DFT results

| formula | system | method | remark | harmonic vibrational frequency [cm-1] | anharmonic vibrational frequency in the Morse approximation [cm-1] | harmonic wavenumber with deuterium substituted for hydrogen [cm-1] |
|---|---|---|---|---|---|---|
| (101)-oriented alpha-cristobalite SiO2 with 4.9 Q3 Si-OH surface sites per nm² | band of the antisymmetric C-H stretch of CH3 bonded to two Al (the lower in wavenumber of 2 such; one mode per cell) at the reacting site after the step O-SiMe3* + Al2Me6 → O-Al2Me5* + SiMe4 (earlier: SiMe3(NMe2) binds at O-H and loses NMe2 as HNMe2), lateral cell size 1.6 nm² | r2SCAN+rVV10 | such values missed their lab check in r2SCAN+rVV10; the product may have lower forms | 3096 | 2970 | 2293 |